Computed values

At the EAM (force field) level, Ta<sub>5</sub>Co [C2/m, No. 12] shows a bulk modulus of 165 GPa.
According to PBEsol, CaZnGe [P-62m, No. 189] has a bulk modulus of 60 GPa.
At the r²SCAN level, HfZr<sub>2</sub>Ga<sub>2</sub> [P4/mbm, No. 127] shows a bulk modulus of 122 GPa.
At the MACE-MPA-0+D3(BJ) (machine-learned potential) level, Rh4Bi3PS4 [R3] shows a bulk modulus of 138 GPa.